Compound  Space group  Case  Method  Remark  Site spin magnetisation (Voronoi-cell integration) [electrons]
4H-SiC  P63mc  vacancy of C next to interstitial H, 4H polytype, charge 0, spin 1/2, on the quasi-cubic site of C, about Cs symmetry, nucleus: Si with 4 C at 1.88 to 1.91 Å, 6.25 Å from the atom with the most spin  r²SCAN on HSE06 geometries  -  0.014
Si  -  hafnium interstitial, charge +2, spin 1, about C3v symmetry, nucleus: Si with 4 Si at 2.35 to 2.52 Å and 1 Hf at 2.78 Å, 2.78 Å from the atom with the most spin, mean of 3 alike  r²SCAN on HSE06 geometries  the ground state is unsure  0.082